First-principles data

When the reaction SiCl4 → SiCl3* + Cl* (dissociative adsorption) on bare anatase TiO2(101) (1.16 nm² cell) is calculated with rev-vdW-DF2//r2SCAN+rVV10 (remark: r2SCAN+rVV10 missed its lab check on barriers; a barrierless path may exist), the activation barrier (from the adsorbed state) is 0.26 eV, the transition-state energy (relative to the separated reactants) is -0.29 eV, the reverse barrier is 1.06 eV and the overall barrier (largest rise from any state to a later one) is 0.26 eV. When Nb_6/α-cristobalite SiO₂(101) with 4.9 single Si–OH groups per nm² (most stable horizontal arrangement) is calculated with r2SCAN+rVV10 (remark: the flat form isn't level), the shortest Nb-Nb distance within the cluster is 2.19 Å, the shortest distance to a surface O atom is 2.17 Å, the net Bader charge on the cluster is 1.30 e, the net Hirshfeld spin moment on the cluster is 0.2 μB and the adhesion energy against the free cluster frozen in this shape (positive if bound) is 2.92 eV. We ran r2SCAN+rVV10 on aluminum-doped wurtzite Zn₀.₆₇Mg₀.₃₃O (4.17% of the cation sites) with 2.08% compensating cation vacancies (unstressed, one Zn₂₉Mg₁₆Al₂O₄₈ SQS, +P to −P along the lowest unconstrained path located, 48 f.u. switched) and found that its volume per cation site (at the transition state) is 22.39 Å³, its c/a ratio (at the transition state) is 1.355 and its calculated band gap (at the transition state) is 2.07 eV. When Cr on In's site in bixbyite In2O3 (Ia-3) (charge +2, spin 1/2, on the In site with 6 O at a mean 2.19 Å, about C2 symmetry, nucleus: In with 6 O at 2.12 to 2.32 Å, 3.35 Å from the atom with the most spin, mean of 2 alike) is calculated with DD-PBE0 on HSE06 geometries, the quadrupole coupling eQVzz/h of ¹¹⁵In is -95.1 MHz and the net spin on the atom (in its Voronoi cell) is 0.004 electrons.